Calculated properties

crystal, case, method, Bader charge of Sc [e], d_min(Sc–C) [Å]
one Sc atom on a free-standing graphene membrane from which one C atom has been removed, at the site where it adsorbs, r²SCAN+rVV10, 1.55, 2.06